Computed values

Q: What does B3LYP-D4/C-PCM give for the 2nd TS of Ga-Sb scission in GaSb wet etching (etchant H3PO4, water solvent, cluster model GaCl2(H2O)-SbH2) (3 further explicit waters, etchant at 1 mol/L, a path on which the metal first binds the new group; at this point: 2 H transfers)?
A: The gallium–antimony separation along the bond to the leaving group is 2.620 Å and the imaginary frequency magnitude is 714 cm⁻¹.